{"formula": "the gas-phase reaction ZnMe(NHMe) → ZnMe + NHMe", "xc": "PBE0-D3(BJ)", "d_reactant(Zn-N), leaving ligand [Å]": 1.801, "total Mayer-Wiberg bond order to the leaving ligand": 0.50, "inverse compliance constant of the breaking bond [N/m]": 352, "QTAIM charge of the leaving ligand in the reactant [e]": -0.56, "non-ZPE-corrected dissociation energy to fragments in their unrelaxed geometries [kJ/mol]": 321}